First-principles data

Si(111):H (one H per top Si atom) after 7.8 nm⁻² of the H is displaced by Cl, removal of one surface atom as SiCl2(g), A = 1.15 nm² per surface cell
functional: r²SCAN+rVV10
remark: not checked against measurements; an upper bound
E_rem, lowest value among the sites found, any ligands sourced from the surface: 5.92 eV

initially bare Cu(110), after adsorbing 11.2 Cl per nm², removal of one surface atom as CuCl2(g), 0.72 nm² cell
functional: r²SCAN+rVV10
remark: not checked against measurements; a rebuilt layer, which a real surface needn't reach; an upper bound
E_rem, lowest value among the sites found, any ligands sourced from the surface: 1.54 eV

initially bare Si0.5Ge0.5(100), with buckled dimers (p(2×2)), after adsorbing 9.8 Br per nm², removal of one surface atom as GeBr4(g), 1.23 nm² cell
functional: HSE06//r²SCAN+rVV10
remark: not checked against measurements; a rebuilt layer, which a real surface needn't reach; an upper bound; one random arrangement of the alloy
E_rem, lowest value among the sites found, any ligands sourced from the surface: 1.38 eV

initially bare Al(111), after adsorbing 7.3 N per nm², removal of one surface atom as Al(g), 0.83 nm² cell
functional: r²SCAN+rVV10
remark: not checked against measurements; a rebuilt layer, which a real surface needn't reach; an upper bound
E_rem, lowest value among the sites found, any ligands sourced from the surface: 3.85 eV

hydroxylated α-Al2O3(0001) with 15.3 bridging OH/nm², after substitution of 10.2 OH/nm² by Cl, removal of one surface atom as AlCl3(g), A = 1.37 nm² per surface cell
functional: RPBE//r²SCAN+rVV10
remark: not checked against measurements; a rebuilt layer, which a real surface needn't reach; an upper bound
E_rem, lowest value among the sites found, any ligands sourced from the surface: 0.36 eV

amorphous HfO2 with 6.7 OH per nm², after adsorbing 1.7 HF per nm², removal of one surface atom as H2O(g), 1.20 nm² cell
functional: HSE06//r²SCAN+rVV10
remark: not checked against measurements; a rebuilt layer, which a real surface needn't reach; an upper bound; one patch of a glass that a learned potential made
E_rem, lowest value among the sites found, any ligands sourced from the surface: 1.40 eV

clean rutile TiO2(110) surface after O → 2 Cl exchange at 3.5 O sites per nm², removal of one surface atom as TiCl4(g), A = 1.15 nm² per surface cell
functional: rev-vdW-DF2//r²SCAN+rVV10
remark: not checked against measurements; an upper bound; sensitive to the slab's thickness
E_rem, lowest value among the sites found, any ligands sourced from the surface: 2.66 eV

Cl adsorbed on clean AlN(10-10), coverage 13.0 nm⁻², removal of one surface atom as AlCl3(g), A = 0.93 nm² per surface cell
functional: r²SCAN+rVV10
remark: not checked against measurements; a rebuilt layer, which a real surface needn't reach; an upper bound
E_rem, lowest value among the sites found, any ligands sourced from the surface: 1.05 eV